First-principles data

## PdCuAu [P2/m], 1/1 superlattice
PET-OMat-S (machine-learned potential) results
bulk modulus: 146 GPa